Computed values

Task: estimate the DD-RSH-CAM result for Cr on Al's site in Al7BN8 (Cm) (an ordered alloy, on the 4b site with 4 N neighbours at a mean 1.90 Å).
Answer: closest chromium–nitrogen distance, charge state +3 1.66 angstrom, displacement of Cr from the lattice site in charge state +3 0.14 angstrom, closest chromium–nitrogen distance, charge state +2 1.71 angstrom, displacement of Cr from the lattice site in charge state +2 0.12 angstrom, closest chromium–nitrogen distance, charge state +1 1.75 angstrom and displacement of Cr from the lattice site in charge state +1 0.13 angstrom